With rev-vdW-DF2, we obtain for cyclo-C(CHCH)CHCHCHCH_ads at the Co(0001) surface a shortest C–Co bond length between adsorbate and surface of 1.93 angstrom and a longest carbon-carbon bond length in the adsorbate of 1.47 angstrom.